- Ca3Bi2Sb [P63/mcm], (10-10) surface, 7.2 Å film: DFT (PBEsol) computed band gap 0.0 eV
- La2Rh2Pd (100) [P4/mbm, #127], slab thickness = 3.7 Å: HISS computed band gap 0.0 eV
- HfNi6Ge6 (10-11) [P6/mmm, #191], slab thickness = 7.6 Å: HSE06 hybrid DFT computed band gap 0.0 eV
- ordered Si0.5Sn0.5 (001) [P4_322, #95], hydrogen-terminated film, 5.9 Å thick: GW (G0W0@r2SCAN) computed band gap 3.2 eV
- ZrMn2P2 [I4/mmm, #139]: DFT-LDA computed band gap 0.0 eV
- MoRu3Si2 [P4/mmm, #123]: DFT-LDA computed band gap 0.0 eV
- ScTaO4 [Cmmm, #65]: GW (G0W0@HSE06) computed band gap 4.6 eV
- CoNiCu6 (11-20) [R3m, #160], slab thickness = 5.0 Å: DFT (PBEsol) computed band gap 0.0 eV
- MgIrP [P21/c]: HSE06 hybrid DFT computed band gap 0.0 eV
- Ca2PdPtO6 [P312, #149]: DD-RSH-CAM computed band gap 4.6 eV
- Ti7Co6 (10-11) [R-3m, #166], slab thickness = 8.3 Å: DFT (PBEsol) computed band gap 0.0 eV
- Mg2PbS3, (11-20)-oriented slab, ~8 Å thick, indexed on the ordered crystal's axes: HSE03 computed band gap 2.1 eV